Simulation summary

Sr3Ir2O7 [I4/mmm] | r2SCAN | formation energy per atom -1.99 eV per atom
CuMgPdF₆ [P4₂nm] | r2SCAN+U | calculated direct band gap 1.73 eV
LaNi₄Zn [P-6m2] | r2SCAN (remark: metallic, and in good metals electrons carry most of the heat) | bulk/shear modulus ratio 2.49 | v_l 4.99 km s⁻¹ | transverse elastic wave velocity v_t 2.55 km s⁻¹ | v_m 2.86 km s⁻¹ | θ_Debye 349 K | minimum lattice thermal conductivity 0.94 W m-1 K-1
Sr3MgRu2O9 [P-3m1] | r2SCAN | hole effective mass m_h* in the (001) plane 2.6 m_e | hole effective mass along c 4.3 m_e
Ba₆RhPd₂Ag [R3] | r2SCAN | net spin moment 0.04 μ_B/atom
KC₂O₂N₇ [P2₁/c] | r2SCAN | EFG tensor eigenvalue V_zz for K -1.06 ×10²¹ V/m² | η_Q(K) 0.36 | K quadrupolar coupling constant C_Q (absolute value) 1.54 MHz | maximum potassium nuclear quadrupole resonance (NQR) frequency 0.789 MHz
La₃RuTe [Pnma] | r2SCAN+rVV10 | average volume per atom 30.1 Å³/atom
Sr₂Pd₅Zn₅ [Pmmm] | r2SCAN | average QTAIM atomic volume of Sr 18.4 Å³ | average QTAIM atomic volume of Pd 20.5 Å³ | average QTAIM atomic volume of Zn 16.0 Å³